DFT results

[DFT-r2SCAN] Mg₂PdSn₂ (I4₁/amd): average volume per atom = 21.4 A^3/atom
[DFT-r2SCAN] Ba₂Ag₁₅Sn₂ (R3̄m): DOS at E_F = 0.38 per eV per atom
[DFT-r2SCAN] NbP₃O₉ (Cc): average Bader charge of Nb = 2.23 e, average Bader charge of P = 3.90 e, average Bader charge of O = -1.55 e
[DFT-r2SCAN] BaPa₂N₄ (Fd3̄m): theoretical energy gap = 2.65 eV
[DFT-r2SCAN] Na₃B₃O₄(OH)₄ (Cc): hole mass 10° off [101] = 8.8 m_e, b-axis hole mass m_h,b = 15 m_e, hole mass 24° off [101̄] = 26 m_e
[DFT-r2SCAN] Li₂Tl₂MgF₆ (R3̄m): effective mass of conduction electrons within the a–b plane = 0.74 m_e, electron effective mass along the c axis = 0.55 m_e
[DFT-r2SCAN] Ta₄Ga₂C (Pbam): intraband plasma frequency = 3.52 eV, root-mean-square Fermi velocity = 4.52 ×10⁵ m/s, figure of merit ρ_0λ = 18.7 ×10⁻¹⁶ Ω m², min. plasma freq. = 2.07 eV, ω_p,max = 5.27 eV, best-axis ρλ = 8.47 ×10⁻¹⁶ Ω m²
[DFT-r2SCAN] Y₃MnIr₈ (R3m): theoretical energy gap = 0.00 eV
[DFT-r2SCAN] Y₇Fe₂Te₂ (Imm2): average volume per atom = 27.3 A^3/atom
[DFT-r2SCAN] Rb₂CrAgH₆ (P3̄m1): average Bader charge of Rb = 0.82 e, average Bader charge of Cr = 1.20 e, average Bader charge of Ag = 0.23 e, average Bader charge of H = -0.51 e
[DFT-r2SCAN] NbVCr (Imma): bulk modulus B = 200 GPa
[DFT-r2SCAN] Hf₃TiN (C2/m): intraband plasma frequency = 2.79 eV, root-mean-square Fermi velocity = 2.33 ×10⁵ m/s, figure of merit ρ_0λ = 16.4 ×10⁻¹⁶ Ω m², min. plasma freq. = 2.67 eV, ω_p,max = 2.97 eV, best-axis ρλ = 15.5 ×10⁻¹⁶ Ω m²
[r2SCAN+rVV10] La6PtAs2 (P-62m): electron occupation of the 5d subshell per lanthanum atom = 2.2, normalized first moment of the occupied La 5d projected density of states about E_F = -1.71 eV, electron occupation of the 4f subshell per lanthanum atom = 0.2, normalized first moment of the occupied La 4f projected density of states about E_F = -1.47 eV, electron occupation of the 5d subshell per platinum atom = 8.8, normalized first moment of the occupied Pt 5d projected density of states about E_F = -3.65 eV
[r2SCAN+rVV10] CaAl2Si2-type BaMg₂As₂: Bader volume averaged over Ba sites = 27.9 Å3, Bader volume averaged over Mg sites = 7.2 Å3, Bader volume averaged over As sites = 45.6 Å3
[DFT-r2SCAN] Ca₅Al₂N₄ (Cmce): elastic constant C44 = 50.5 GPa, elastic constant C55 = 55.9 GPa, elastic constant C66 = 51.2 GPa
[DFT-r2SCAN] Ni₈GaGe₂ (C2/m): real relative permittivity (n² − k²) at 633 nm = -6.9, imaginary part of the dielectric constant at a wavelength of 633 nm = 16
[r2SCAN+rVV10] OsIBr₃ (Cc): magnitude of the Os spin magnetic moment with spin-orbit coupling = 0.86 Bohr magnetons, magnitude of the I spin magnetic moment with spin-orbit coupling = 0.11 Bohr magnetons
[DFT-r2SCAN] Zn3Ga3Sn (P63/mmc): Bader volume averaged over Zn sites = 16.1 Å3, Bader volume averaged over Ga sites = 18.8 Å3, Bader volume averaged over Sn sites = 24.6 Å3
[DFT-r2SCAN] Y₃HgCd₃Ga₂ (P6̄2m): unscreened free-carrier plasma energy ħω_p = 2.83 eV, smallest principal value of unscreened ħω_p = 2.48 eV, energy of the lowest plasmon mode = 11.58 eV, solar absorptivity of the opaque material = 45 %, daylight transmittance of a 10 nm film = 18 %, width of the hyperbolic frequency range = 0.00 eV
[DFT-r2SCAN] Sc₈Te (I4/mmm): intraband plasma frequency = 1.71 eV, root-mean-square Fermi velocity = 1.78 ×10⁵ m/s, figure of merit ρ_0λ = 32.0 ×10⁻¹⁶ Ω m², min. plasma freq. = 1.68 eV, ω_p,max = 1.78 eV, best-axis ρλ = 29.2 ×10⁻¹⁶ Ω m²
[r2SCAN+rVV10] K₃Ac₂BiSe₆ (C2/m): closest Bi–Se contact distance = 2.99 Å, closest Ac–Se contact distance = 3.10 Å, closest K–Se contact distance = 3.30 Å
[DFT-r2SCAN] rock-salt scandium monoselenide: absorption cross section per particle volume (C_abs/V) for a small sphere immersed in water, 400 to 700 nm = 40 μm²/μm³, absorption cross section per particle volume (C_abs/V) for a small sphere immersed in water, 700 to 1350 nm = 9.7 μm²/μm³
[DFT-r2SCAN] C14 LuMg₂: G = 29.6 GPa, Young's modulus = 73.6 GPa, Poisson's ratio (μ) = 0.24, crystal density = 5.01 g cm⁻³, B = 47.5 GPa, Ranganathan–Ostoja-Starzewski anisotropy index = 0.07
[r2SCAN+U] Na₂Ni₂PtO₆ (C2/m): magnitude of the Ni spin magnetic moment with spin-orbit coupling = 1.03 Bohr magnetons